Computed values

At the PBEsol level, a (001)-oriented rock-salt MgO/ZnO superlattice (repeating sequence of 2 then 1 cation planes, unstressed cell) (remark: not checked against measurements) shows a formation energy from 0.667 MgO (rock salt) + 0.333 ZnO (wurtzite) of 63.7 meV per formula unit.